Simulation summary

the calcium palladium platinum boride Ca3PdPt6B2 (space group R-3m) was studied in r²SCAN, where its electric field gradient Vzz at B equals -0.30 ×10²¹ V/m², its abs(CQ) for B equals 0.295 MHz and its highest NQR transition frequency for B equals 0.147 MHz. intermetallic Fe2GaAl (space group P4/mmm) was studied in r²SCAN, where its electric field gradient Vzz at Fe equals 1.27 ×10²¹ V/m² and its EFG asymmetry (Fe) equals 0.05. the calcium bismuth zirconium oxide Ca2BiZrO6 (space group R3) was studied in r²SCAN, where its electric field gradient Vzz at Bi equals 6.81 ×10²¹ V/m², its EFG asymmetry (Bi) equals 0.00, its abs(CQ) for Bi equals 69.5 MHz, its highest NQR transition frequency for Bi equals 11.6 MHz, its electric field gradient Vzz at Zr equals 2.45 ×10²¹ V/m² and its EFG asymmetry (Zr) equals 0.00. intermetallic SrAu2In (space group R-3m) was studied in r²SCAN, where its electric field gradient Vzz at Au equals 21.8 ×10²¹ V/m² and its EFG asymmetry (Au) equals 0.00. Within r²SCAN, the magnesium platinum iridium oxide MgPtIrO6 (space group P-31c) is found to have an electric field gradient Vzz at Ir of 6.47 ×10²¹ V/m² and an EFG asymmetry (Ir) of 0.04. Within r²SCAN+rVV10, HgBHS (space group R3m) is found to have an electric field gradient Vzz at Hg of 29.2 ×10²¹ V/m², an EFG asymmetry (Hg) of 0.00, an abs(CQ) for Hg of 273 MHz and a highest NQR transition frequency for Hg of 137 MHz. intermetallic Ca2Ag3Au (space group Cm) was studied in r²SCAN, where its electric field gradient Vzz at Au equals 16.0 ×10²¹ V/m², its EFG asymmetry (Au) equals 0.41, its abs(CQ) for Au equals 212 MHz and its highest NQR transition frequency for Au equals 109 MHz. Within r²SCAN, intermetallic La3Mg3PtAu2 (space group P-62m) is found to have an electric field gradient Vzz at Pt of -1.84 ×10²¹ V/m², an EFG asymmetry (Pt) of 0.00, an electric field gradient Vzz at Au of 28.6 ×10²¹ V/m² and an EFG asymmetry (Au) of 0.00. the cobalt palladium telluride CoPdTe6 (space group P-1) was studied in r²SCAN, where its electric field gradient Vzz at Co equals -1.17 ×10²¹ V/m², its EFG asymmetry (Co) equals 0.85, its abs(CQ) for Co equals 11.9 MHz, its highest NQR transition frequency for Co equals 2.35 MHz, its electric field gradient Vzz at Pd equals 1.31 ×10²¹ V/m² and its EFG asymmetry (Pd) equals 0.17. intermetallic SrIrPdGa2 (space group I-4m2) was studied in r²SCAN, where its electric field gradient Vzz at Ir equals 2.81 ×10²¹ V/m² and its EFG asymmetry (Ir) equals 0.00. the vanadium iridium carbide V2IrC (space group P6_3/mmc) was studied in r²SCAN, where its electric field gradient Vzz at Ir equals -14.3 ×10²¹ V/m² and its EFG asymmetry (Ir) equals 0.00. intermetallic CrRhPt2 (space group I4/mmm) was studied in r²SCAN, where its electric field gradient Vzz at Pt equals 3.47 ×10²¹ V/m² and its EFG asymmetry (Pt) equals 0.00. intermetallic Zr3IrPt2Al3 (space group P-62m) was studied in r²SCAN, where its electric field gradient Vzz at Ir equals -13.6 ×10²¹ V/m² and its EFG asymmetry (Ir) equals 0.00. intermetallic Ba2AuZn4Al3 (space group P-4m2) was studied in r²SCAN, where its electric field gradient Vzz at Au equals 29.2 ×10²¹ V/m² and its EFG asymmetry (Au) equals 0.00. Within r²SCAN, IrPt2Zn4 (space group Cmmm) is found to have an electric field gradient Vzz at Ir of -12.7 ×10²¹ V/m², an EFG asymmetry (Ir) of 0.71, an abs(CQ) for Ir of 251 MHz, a highest NQR transition frequency for Ir of 136 MHz, an electric field gradient Vzz at Pt of -6.08 ×10²¹ V/m² and an EFG asymmetry (Pt) of 0.57. intermetallic W2Ru5Ir (space group Amm2) was studied in r²SCAN, where its electric field gradient Vzz at Ir equals -8.32 ×10²¹ V/m², its EFG asymmetry (Ir) equals 0.14, its abs(CQ) for Ir equals 164 MHz and its highest NQR transition frequency for Ir equals 82.4 MHz.